{"formula": "La8CoRh2Pt", "sg": "P2/m", "xc": "r2SCAN", "plasma frequency [eV]": 2.31, "root mean square (RMS) electron velocity on the Fermi surface [×10⁵ m/s]": 2.94, "electrical resistivity times electron MFP [×10⁻¹⁶ Ω m²]": 29.6, "minimum plasma energy ħω_p [eV]": 1.94, "max. plasma freq. [eV]": 2.82, "product of bulk resistivity and mean free path (ρ0λ) along the optimal axis [×10⁻¹⁶ Ω m²]": 21.1}
{"formula": "β1-NiZn", "sg": "P4/mmm", "xc": "r2SCAN", "E_form [eV/atom]": -0.2}